First-principles data

Q: What does r²SCAN give for K₃Sb₂Cl₉ [P321] (under biaxial strain of +3% in the (0001) plane)?
A: The strain along the (0001) plane normal is -2.040 %.

Task: estimate the PBE result for NiZn₂O₃ [P3̄m1] (under biaxial strain of -2% in the (0001) plane).
Answer: strain along the (0001) plane normal 1.883 %

Task: estimate the PBE result for RbAuC2N2 [R-3] (-1.6% biaxial strain in the (0001) plane).
Answer: strain along the (0001) plane normal 1.155 %

Q: What does PBEsol give for LaFeNi4 [P-6m2] (+2.25% biaxial strain in the (0001) plane)?
A: The strain along the (0001) plane normal is -1.671 %.

Q: What does r2SCAN+D3(BJ) give for trigonal tellurium [P3₂21] (under biaxial strain of -0.8% in the (0001) plane)?
A: The strain along the (0001) plane normal is 0.502 %.

Q: What does PBE give for AlIn₂P₂As [P3m1] (under biaxial strain of +1.5% in the (0001) plane)?
A: The strain along the (0001) plane normal is -0.769 %.

Task: estimate the PBEsol result for rhombohedral antimony (under biaxial strain of -1% in the (0001) plane).
Answer: strain along the (0001) plane normal 1.078 %

Task: estimate the PBEsol result for FeNi₃ [R3̄m] (under biaxial strain of +2% in the (0001) plane).
Answer: strain along the (0001) plane normal -1.099 %

Q: What does r²SCAN give for BiV₃Sb [R3̄m] (under biaxial strain of +1% in the (0001) plane)?
A: The strain along the (0001) plane normal is -0.744 %.

Task: estimate the PBE result for FeRuBi₂O₆ [R3] (under biaxial strain of +0.8% in the (0001) plane).
Answer: strain along the (0001) plane normal -1.196 %

Task: estimate the PBE result for GaInO₃ [R32] (under biaxial strain of -2.25% in the (0001) plane).
Answer: strain along the (0001) plane normal 2.046 %

Task: estimate the PBEsol result for NiZr₆Te₂ [P6̄2m] (under biaxial strain of +3.6% in the (0001) plane).
Answer: strain along the (0001) plane normal -3.165 %

Task: estimate the PBEsol result for Bi₇Pt₄Sb [R3] (under biaxial strain of -0.8% in the (0001) plane).
Answer: strain along the (0001) plane normal 0.967 %

Q: What does PBE give for FePtNi [P3m1] (-1% biaxial strain in the (0001) plane)?
A: The strain along the (0001) plane normal is 0.717 %.

Q: What does PBE give for Mn5Si3-type pentatantalum trisilicide (under biaxial strain of -2% in the (0001) plane)?
A: The strain along the (0001) plane normal is 1.283 %.

Task: estimate the PBE result for NiAl (nickel monoaluminide) [R3̄m] (under biaxial strain of +0.8% in the (0001) plane).
Answer: strain along the (0001) plane normal -0.407 %

Task: estimate the PBEsol result for MoP (molybdenum phosphide) [P6̄m2] (under biaxial strain of -1.2% in the (0001) plane).
Answer: strain along the (0001) plane normal 0.779 %

Task: estimate the PBEsol result for ordered Ga₀.₅Al₀.₅As [P3m1] (under biaxial strain of -0.8% in the (0001) plane).
Answer: strain along the (0001) plane normal 0.375 %

Task: estimate the PBE result for hexagonal MnNiGe [P63/mmc] (-3% biaxial strain in the (0001) plane).
Answer: strain along the (0001) plane normal 1.832 %

Task: estimate the PBEsol result for GeSi₁₃ [R3m] (under biaxial strain of +3.6% in the (0001) plane).
Answer: strain along the (0001) plane normal -1.478 %

Task: estimate the PBE+D3(BJ) result for SnTaS₂Se₂ [P3m1] (under biaxial strain of -2.4% in the (0001) plane).
Answer: strain along the (0001) plane normal 1.334 %

Task: estimate the PBEsol result for ordered Hf₀.₈Zr₀.₂C [R3̄m] (under biaxial strain of -2.25% in the (0001) plane).
Answer: strain along the (0001) plane normal 1.295 %

Task: estimate the r²SCAN result for CsMnI₃ (cesium manganese iodide) [P6₃/mmc] (under biaxial strain of +1% in the (0001) plane).
Answer: strain along the (0001) plane normal -0.289 %

Q: What does PBEsol give for RuMo [P6̄m2] (under biaxial strain of -0.8% in the (0001) plane)?
A: The strain along the (0001) plane normal is 0.468 %.

Q: What does PBE give for SnGaNi₆ [P6̄m2] (under biaxial strain of +1.2% in the (0001) plane)?
A: The strain along the (0001) plane normal is -0.905 %.

Q: What does PBE give for Mg6ZnO7 [R-3m] (-1.2% biaxial strain in the (0001) plane)?
A: The strain along the (0001) plane normal is 0.479 %.

Task: estimate the PBE+D3(BJ) result for VSSe [P-6m2] (+1% biaxial strain in the (0001) plane).
Answer: strain along the (0001) plane normal -0.438 %

Task: estimate the PBEsol result for WNb₆C₂N₅ [P3m1] (under biaxial strain of +1.5% in the (0001) plane).
Answer: strain along the (0001) plane normal -0.559 %

Task: estimate the PBEsol result for Hf2Zr2TiN5 [R-3m] (+0.5% biaxial strain in the (0001) plane).
Answer: strain along the (0001) plane normal -0.410 %

Q: What does rev-vdW-DF2 give for MgSnO₃ (magnesium metastannate) [R3m] (under biaxial strain of -2% in the (0001) plane)?
A: The strain along the (0001) plane normal is 2.192 %.

Q: What does PBEsol give for paraelectric lithium niobate (under biaxial strain of -1.5% in the (0001) plane)?
A: The strain along the (0001) plane normal is 1.167 %.

Task: estimate the PBE+D3(BJ) result for 2H-tungsten diselenide [P6₃/mmc] (under biaxial strain of -3.6% in the (0001) plane).
Answer: strain along the (0001) plane normal 1.436 %